DFT results

Compound, Symmetry, System, Functional, Result
VPd₇(100), I4/mmm, 5.8 Å film, PBEsol, density of states within about 0.2 eV of the Fermi energy 1.140 states/eV per atom; spin polarisation in the vicinity of the Fermi level 27.34 %; maximum local spin moment 1.088 μ_B
PtAuAg₂, C2/m, -, HSE06, density of states within about 0.2 eV of the Fermi energy 0.286 states/eV per atom; Fermi-surface average of vF 10.57 10⁵ m/s
Ni₆SiS₂(100), I4mm, 6.9 Å film, r²SCAN+rVV10, density of states within about 0.2 eV of the Fermi energy 0.722 states/eV per atom
Sc₃PtGa₅(101̄0), P6̄2m, 22.9 Å film, HSEsol, density of states within about 0.2 eV of the Fermi energy 0.264 states/eV per atom
CoCrP2, P21/m, -, r²SCAN+SOC, density of states within about 0.2 eV of the Fermi energy 0.599 states/eV per atom
Ni₇GaP₂(100), I4/mmm, 3.6 Å film, HSE06, density of states within about 0.2 eV of the Fermi energy 0.348 states/eV per atom
Sc₂CuSe(001), Cmcm, 11.6 Å film, HISS, density of states within about 0.2 eV of the Fermi energy 0.328 states/eV per atom
Hf₃Co₂Zn₃, P6̄2m, -, r2SCAN, density of states within about 0.2 eV of the Fermi energy 0.654 states/eV per atom
TiMoC, -, "slab model of the (112̄0) surface, about 8 Å thick, with Hf for the outermost Ti", r2SCAN, density of states within about 0.2 eV of the Fermi energy 0.690 states/eV per atom
Ti₂TaMo₃(112̄0), P3m1, 9.1 Å film, HSE06, density of states within about 0.2 eV of the Fermi energy 0.799 states/eV per atom
Rh₂CoAl(112̄0), P3m1, 6.7 Å film, PBEsol, density of states within about 0.2 eV of the Fermi energy 1.255 states/eV per atom; spin polarisation in the vicinity of the Fermi level -16.21 %; maximum local spin moment 1.533 μ_B
GeSbTe₃, P2₁/m, "2D sheet, 1 layer", SOGGA, density of states within about 0.2 eV of the Fermi energy 0.536 states/eV per atom